DFT results

- RbMnHP3O10 (space group C2/c, #15): r2SCAN+U shifted to the HSE06 gap n(589 nm) nearly ⊥ bc 1.56, n (E ∥ b, λ = 589 nm) 1.67, refractive index n for 589 nm light polarised at 5° to the c axis 1.69
- FrKSnS3 (space group C2/m, #12): r2SCAN+rVV10 shortest Sn–S distance 2.33 Å, shortest K–S distance 3.13 Å, shortest Fr–S distance 3.51 Å
- Zr4Ru7As6 (space group Im-3m, #229): r2SCAN C_abs/V of a small sphere in water (400–700 nm) 7.2 μm²/μm³, C_abs/V of a small sphere in water (700–1350 nm) 3.2 μm²/μm³
- HgAsP (space group P-1, #2): r2SCAN+rVV10 ε1 at 633 nm 9.1, dielectric loss factor ε″ at 633 nm wavelength 12
- SrPdF6 (space group R-3m, #166): r2SCAN E_form -2.6 eV atom⁻¹
- EuP5O14 (space group P2_1/c, #14), europium-151 Mössbauer spectra: r2SCAN Eu isomer shift relative to EuF3 1.3 mm/s
- YPd7 (space group Fm-3m, #225): r2SCAN plasma frequency ωp 4.32 eV, rms electron group velocity at EF 3.57 ×10⁵ m/s, resistivity–mean free path product (ρλ) 11.6 ×10⁻¹⁶ Ω m²
- ordered W0.4Mo0.6 (space group I4/mmm, #139): r2SCAN DOS at EF with SOC 0.47 per eV per atom
- Pr4SmN5 (space group I4): r2SCAN (remark: 4f levels left out) computed band gap 0.2 eV
- Y2Zn3Ga4Al (space group P-4m2, #115): r2SCAN yttrium 4d density of states at the Fermi energy per eV per yttrium atom 0.51, zinc 3d density of states at the Fermi energy per eV per zinc atom 0.013, gallium 4s density of states at the Fermi energy per eV per gallium atom 0.054, gallium 4p density of states at the Fermi energy per eV per gallium atom 0.23, aluminum 3p density of states at the Fermi energy per eV per aluminum atom 0.11
- Li4SrCu3F12 (space group Im-3, #204): r2SCAN magnetization M 0.1 Bohr magnetons per atom
- LaRuSbO6 (space group P312, #149): r2SCAN shifted to the HSE06 gap refractive index perpendicular to the c axis at 589 nm 2.37, refractive index along the c axis at 589 nm 2.08